Simulation summary

We ran PET-OMat-S (machine-learned potential) on Ca2VO3 (Immm) and found that its volume is 13 Å³/atom.